Relaxed structures from a DFT study of Pt on Al's site in InAl7N8 (Cm)

They can include metastable forms and reference structures, such as a clean host or a free molecule. Learned potentials proposed many of the starting structures, and made any amorphous part.

A periodic cell (Al27In4N32Pt, charge +1), relaxed in DD-RSH-CAM:
64
Lattice="-5.0701 6.3149 5.4776 5.0701 6.3149 -5.4776 -5.1002 6.3149 -5.4806" pbc="T T T"
Al -0.025 10.994 -8.218
N -0.74 9.472 -7.433
Al -2.619 9.437 -7.3
Pt -2.526 12.63 -7.271
Al -2.62 15.824 -7.3
N -0.518 12.63 -7.224
Al -0.05 6.315 -5.453
N 1.912 6.316 -5.466
N -3.171 9.474 -5.456
In 0.001 9.469 -5.485
N 2.103 9.487 -5.486
N -3.169 15.787 -5.456
Al -5.126 9.473 -5.445
Al -5.125 15.788 -5.445
N -2.963 12.63 -5.329
Al 2.544 7.903 -4.583
N -0.693 7.785 -4.49
Al -2.563 7.881 -4.537
N -5.756 7.998 -4.468
N -5.746 10.941 -4.468
Al -2.517 10.998 -4.481
N -0.652 11.146 -4.451
N -5.745 14.32 -4.468
Al -2.517 14.261 -4.481
N -5.756 17.262 -4.469
N 1.826 4.632 -2.821
N 1.825 7.999 -2.82
N -3.193 4.726 -2.717
Al -0.085 4.736 -2.749
N -3.194 7.905 -2.717
Al -0.085 7.895 -2.749
Al -5.096 7.952 -2.74
Al -5.108 11.035 -2.722
N -3.193 11.026 -2.707
Al -0.014 11.07 -2.709
Al -5.108 14.226 -2.722
N -3.193 14.235 -2.707
N -0.704 6.315 -1.96
N -5.81 9.474 -1.955
N -0.723 12.63 -1.957
Al -2.509 3.162 -1.825
N -0.594 3.156 -1.814
Al -2.606 6.315 -1.821
Al -2.509 9.468 -1.826
N -0.593 9.475 -1.813
Al -7.59 12.631 -1.829
N -5.673 12.63 -1.827
Al -2.61 12.63 -1.835
N -3.129 6.315 0.037
In -0.008 6.315 0.003
In -5.068 9.477 -0.008
N -2.966 9.459 -0.01
N -8.065 12.631 -0.005
Al -5.061 6.316 0.121
Al -2.526 11.043 0.894
Al -7.634 11.066 0.94
Al -2.527 4.729 0.961
N -5.723 7.8 1.027
Al -2.526 7.903 0.961
N -5.764 11.161 0.988
N -3.171 4.763 2.765
Al -5.084 7.876 2.769
N -3.171 7.869 2.765
In -5.067 6.316 5.466

A periodic cell (Al27In4N32Pt, charge -1), relaxed in DD-RSH-CAM:
64
Lattice="-5.0701 6.3149 5.4776 5.0701 6.3149 -5.4776 -5.1002 6.3149 -5.4806" pbc="T T T"
Al -0.076 11.014 -8.185
N -0.746 9.446 -7.44
Al -2.651 9.455 -7.342
Al -2.613 15.791 -7.31
N -0.467 12.61 -7.195
Pt -2.476 13.083 -7.221
Al -0.057 6.296 -5.453
N -3.182 9.449 -5.46
In 0.002 9.445 -5.498
N 2.104 9.492 -5.517
In -5.038 12.602 -5.523
N -3.189 15.788 -5.446
N -2.925 12.577 -5.289
Al -2.587 7.869 -4.552
Al 2.525 7.901 -4.599
N -0.727 7.767 -4.516
N -5.765 7.99 -4.458
N -5.742 10.939 -4.48
Al -2.51 10.978 -4.494
Al -2.516 14.216 -4.514
N -5.74 14.281 -4.486
N -5.773 17.24 -4.459
N -0.635 11.114 -4.444
N 1.77 4.492 -2.873
N 1.745 8.146 -2.939
Al -0.026 4.707 -2.762
Al -0.098 7.883 -2.779
N -3.213 4.716 -2.724
Al -5.116 7.91 -2.702
N -3.192 7.893 -2.732
Al -5.098 11.03 -2.736
N -3.188 11.007 -2.708
Al 0 11.046 -2.705
Al -5.108 14.214 -2.737
N -3.193 14.223 -2.714
N -0.717 6.297 -1.979
N -5.786 9.49 -1.96
N -0.724 12.612 -1.96
N -0.619 3.128 -1.805
Al -2.516 3.157 -1.846
Al -2.618 6.299 -1.823
Al -2.515 9.448 -1.833
N -0.608 9.463 -1.813
Al -7.591 12.614 -1.826
N -5.668 12.62 -1.829
Al -2.613 12.615 -1.846
Al -0.033 3.145 0.034
N -3.125 6.299 0.043
N -2.959 9.427 -0.032
In -5.063 9.469 0.003
Al -0.04 9.456 0.041
N -8.095 12.614 -0.006
N -3.169 12.614 0.001
In -0.027 12.61 0
Al -5.07 6.295 0.107
Al -7.654 11.051 0.943
Al -2.522 4.721 0.959
N -5.71 7.788 1.037
Al -2.523 7.879 0.959
Al -2.563 11.007 0.96
N -5.792 11.151 0.98
N -3.159 4.769 2.771
N -3.164 7.821 2.769
Al -5.074 7.867 2.774

A periodic cell (Al27In4N32Pt, net moment 1 μB), relaxed in DD-RSH-CAM with forces of up to 0.19 eV/Å left:
64
Lattice="-5.0701 6.3149 5.4776 5.0701 6.3149 -5.4776 -5.1002 6.3149 -5.4806" pbc="T T T"
Al -0.028 10.995 -8.21
N -0.74 9.457 -7.44
Al -2.628 9.456 -7.315
Pt -2.497 12.729 -7.327
Al -2.635 15.803 -7.321
N -0.437 12.598 -7.233
Al -0.051 6.305 -5.452
N 1.907 6.307 -5.473
N -3.178 9.462 -5.459
In -0.003 9.459 -5.491
N 2.101 9.487 -5.503
N -3.177 15.773 -5.463
Al -5.131 9.468 -5.446
Al -5.131 15.771 -5.445
N -2.984 12.608 -5.28
Al 2.529 7.903 -4.578
N -0.711 7.775 -4.504
Al -2.573 7.873 -4.549
N -5.76 7.992 -4.469
N -5.754 10.935 -4.475
Al -2.53 10.999 -4.485
N -0.655 11.13 -4.452
Al -2.531 14.226 -4.489
N -5.752 14.301 -4.476
N -5.76 17.245 -4.47
N 1.778 8.051 -2.869
N 1.813 4.605 -2.828
Al -0.06 4.733 -2.753
Al -0.089 7.887 -2.763
N -3.184 4.708 -2.734
Al -5.095 7.916 -2.73
N -3.186 7.9 -2.729
Al -5.112 11.02 -2.732
N -3.199 11.004 -2.697
Al -0.022 11.057 -2.713
Al -5.111 14.214 -2.732
N -3.196 14.229 -2.701
N -0.719 6.308 -1.97
N -5.814 9.458 -1.963
N -0.727 12.621 -1.96
N -0.597 3.145 -1.816
Al -2.506 3.157 -1.835
Al -2.619 6.302 -1.828
Al -2.516 9.455 -1.819
N -0.607 9.467 -1.812
Al -7.592 12.625 -1.831
N -5.672 12.617 -1.827
Al -2.617 12.618 -1.841
N -3.128 6.306 0.04
In 0.014 6.302 -0.017
N -2.973 9.448 -0.006
In -5.076 9.465 -0.011
N -8.08 12.617 -0.01
In -0.011 12.618 -0.006
Al -5.068 6.298 0.102
Al -7.636 11.047 0.931
Al -2.54 11.034 0.925
Al -2.529 4.723 0.956
N -5.725 7.787 1.021
Al -2.529 7.89 0.96
N -5.77 11.151 0.982
N -3.177 4.767 2.765
Al -5.088 7.869 2.763
N -3.175 7.857 2.767

A periodic cell (Al27In4N32Pt, net moment 3 μB), relaxed in DD-RSH-CAM with forces of up to 0.12 eV/Å left:
64
Lattice="-5.0701 6.3149 5.4776 5.0701 6.3149 -5.4776 -5.1002 6.3149 -5.4806" pbc="T T T"
Al -0.011 11.008 -8.219
N -0.739 9.469 -7.442
Pt -2.506 12.618 -7.351
Al -2.629 9.439 -7.311
N -0.377 12.622 -7.279
Al -2.629 15.805 -7.31
N 1.911 6.308 -5.458
N -3.174 9.463 -5.459
In -0.008 9.468 -5.491
N 2.096 9.479 -5.491
N -3.175 15.782 -5.459
Al -0.046 6.307 -5.449
N -3.046 12.622 -5.308
Al 2.534 7.904 -4.557
N -0.691 7.78 -4.497
Al -2.558 7.881 -4.54
N -5.758 7.994 -4.472
N -5.759 10.924 -4.467
Al -2.547 11.02 -4.498
N -0.666 11.149 -4.465
Al -2.547 14.222 -4.498
N -5.76 14.319 -4.468
N -5.759 17.248 -4.471
N 1.805 4.589 -2.815
N 1.806 8.021 -2.812
N -3.173 4.697 -2.732
Al -0.079 4.728 -2.746
Al -5.08 7.921 -2.743
N -3.174 7.917 -2.733
Al -0.081 7.886 -2.746
Al -5.11 11.024 -2.727
N -3.197 11.017 -2.7
Al -0.025 11.064 -2.72
Al -5.111 14.221 -2.728
N -3.197 14.226 -2.701
N -0.733 6.306 -1.972
N -5.81 9.459 -1.964
N -0.728 12.621 -1.958
Al -2.508 3.149 -1.829
N -0.602 3.138 -1.814
Al -2.637 6.308 -1.836
Al -2.508 9.464 -1.828
N -0.603 9.476 -1.814
Al -7.596 12.62 -1.83
N -5.675 12.622 -1.826
Al -2.616 12.622 -1.834
Al -0.029 3.149 0.032
N -3.117 6.306 0.045
In -0.03 6.307 -0.011
N -2.975 9.448 -0.013
In -5.08 9.46 -0.013
Al -0.03 9.465 0.032
N -8.069 12.622 -0.004
In -0.007 12.621 -0.006
Al -5.061 6.306 0.072
Al -7.628 11.049 0.939
Al -2.536 11.024 0.922
Al -2.531 4.718 0.96
N -5.737 7.777 1.013
Al -2.532 7.895 0.961
N -5.761 11.15 0.98
N -3.177 4.759 2.767
Al -5.095 7.864 2.758
N -3.178 7.852 2.767

A periodic cell (Al27In4N32Pt, charge -2, atomic moments summing to 0.8 μB), relaxed in r2SCAN with forces of up to 0.14 eV/Å left:
64
Lattice="-5.0701 6.3149 5.4776 5.0701 6.3149 -5.4776 -5.1002 6.3149 -5.4806" pbc="T T T"
Al -0.096 11.061 -8.166
N -0.7 9.43 -7.447
Al -2.6 9.524 -7.298
Pt -2.486 12.145 -7.286
Al -2.644 15.783 -7.334
N -0.349 12.68 -7.215
N -3.02 6.323 -5.481
Al -0.045 6.323 -5.451
In 5.043 6.333 -5.476
In 0.01 9.475 -5.482
N 2.116 9.507 -5.489
Al -5.123 15.78 -5.453
N -3.178 15.801 -5.46
N -3.197 9.451 -5.437
N -2.969 12.679 -5.227
N -0.716 7.784 -4.503
Al -2.579 7.891 -4.535
Al 2.507 7.911 -4.499
N -5.776 8.021 -4.459
N -5.745 10.973 -4.483
Al -2.528 11.046 -4.54
N -5.744 14.308 -4.486
Al -2.52 14.265 -4.491
N -5.752 17.249 -4.476
N -0.643 11.158 -4.442
N 1.689 4.427 -2.988
N 1.764 8.115 -2.853
Al -0.106 4.751 -2.766
Al -0.037 7.901 -2.756
N -3.205 4.713 -2.733
Al -5.129 7.927 -2.708
N -3.199 7.935 -2.739
Al -5.097 11.043 -2.741
N -3.186 11.026 -2.711
Al 0.001 11.069 -2.708
Al -5.087 14.211 -2.748
N -3.182 14.256 -2.694
N -0.786 6.332 -1.992
N -5.813 9.499 -1.962
N -0.716 12.647 -1.972
Al -2.507 9.47 -1.851
Al -2.607 12.639 -1.857
Al -2.522 3.178 -1.822
N -0.62 3.163 -1.799
Al -2.691 6.328 -1.818
N -0.61 9.496 -1.81
Al -7.584 12.644 -1.822
N -5.661 12.63 -1.825
In 0.076 6.325 -0.085
Al -0.037 3.173 0.041
In -5.051 9.502 -0.009
N -2.946 9.45 -0.046
N -3.164 12.638 -0.011
Al -5.078 6.337 0.086
N -3.121 6.33 0.074
Al -2.533 11.048 0.899
Al -7.669 11.063 0.936
Al -2.523 4.75 0.969
N -5.708 7.828 1.04
Al -2.52 7.911 0.974
N -5.813 11.18 0.963
N -3.16 4.798 2.783
Al -5.057 7.911 2.774
N -3.149 7.866 2.794
